First-principles data

Within rev-vdW-DF2, O adatom on Mo(110) precovered with 5.3 C atoms per nm² (lateral cell area: 1.12 nm²) (remark: this method missed its lab check on clean surfaces; the surface itself rearranges; the layer rearranges into a lower form than its reference) is found to have a formation energy with H<sub>2</sub>O(g) and H<sub>2</sub>(g) as reference states of -2.05 eV and an E<sub>ads</sub> − E<sub>ads</sub>(clean surface), positive if weaker of -0.23 eV.

Within HISS, fluorine substituting for oxygen in amorphous InGaZnO<sub>4</sub> with a low density of 5.53 g/cm³ (averaged over sites, E<sub>F</sub> = CBM, ½F<sub>2</sub> and ½O<sub>2</sub> references) (remark: a learned potential made the glass; not checked against measurements; some of its traps are shallow in r2SCAN, and may ionise in a larger cell) is found to have a defect formation energy E^f[X^q] for q = -1 of -0.03 eV.

H adatom on Ir(111) already carrying 3.9 NH species/nm² (lateral cell area: 1.03 nm²) was studied in optB88-vdW//rev-vdW-DF2 (remark: the same calculation in rev-vdW-DF2 missed its lab check on clean surfaces; the layer has a lower arrangement that the search missed; the search may have missed a lower arrangement of the layer), where its formation energy E<sub>f</sub> with respect to gaseous H<sub>2</sub> equals -0.38 eV and its E<sub>ads</sub> − E<sub>ads</sub>(clean surface), positive if weaker equals 0.09 eV.

Within optB88-vdW//rev-vdW-DF2, adsorbed Ti(NH<sub>2</sub>)Br on N/Ti-terminated TiN(100) (remark: the same calculation in rev-vdW-DF2 missed its lab check) is found to have an E<sub>form</sub> using solid Ti and HBr, NH<sub>3</sub> and H<sub>2</sub> gases as references of -3.16 eV.

N on O's site in amorphous In-Ga-Zn oxide (In:Ga:Zn = 1:3:2) (at an O site originally bonded to Ga at 1.86 Å, Ga at 1.87 Å, Ga at 2.19 Å, In at 2.30 Å, Fermi level at the conduction band minimum, against ½N2 and ½O2) was studied in r²SCAN (remark: a learned potential made the glass; not checked against measurements, and a related check on crystals missed; one site in one model; includes a lasting rearrangement of the glass), where its defect formation energy E^f[X^q] for q = +1 equals 5.42 eV.

Within rev-vdW-DF2, the C2–TiSi<sub>2</sub>(131) adsorption system (Strukturbericht C54 substrate, Si/Ti termination, Miller indices in the a < b < c setting) (remark: this method missed its lab check) is found to have a formation energy with CH<sub>4</sub>(g) and H<sub>2</sub>(g) as reference states of 2.83 eV.

Within rev-vdW-DF2, CH3CH2O adsorbed on Co(0001) (remark: this method missed its lab check) is found to have a formation energy relative to CH<sub>4</sub>(g), H<sub>2</sub>O(g) and H<sub>2</sub>(g) of 0.73 eV.

oxygen vacancy near the a-HfO<sub>2</sub>/a-InGa<sub>3</sub>Zn<sub>2</sub>O<sub>8</sub> interface (interface 2, depth 5.0 Å into a-InGa<sub>3</sub>Zn<sub>2</sub>O<sub>8</sub>, CN(Ga) = 2, CN(In) = 1, Fermi energy at the a-InGa<sub>3</sub>Zn<sub>2</sub>O<sub>8</sub> VBM, molecular O<sub>2</sub> as reference) was studied in HSE (remark: one site in one model; a nearby site is lower; a lower state of another sort isn't counted; includes a wider rearrangement of the stack; not converged with the cell's size; a lower structure may be missing; not checked against measurements), where its E^f (q = +2) equals -2.43 eV.